First-principles data

- CaHfO3 (calcium hafnate) (space group R-3, rhombohedral): r2SCAN rms vibrational amplitude of calcium along a single axis at T = 298 K 0.078 Å, rms vibrational amplitude of hafnium along a single axis at T = 298 K 0.061 Å, rms vibrational amplitude of oxygen along a single axis at T = 298 K 0.079 Å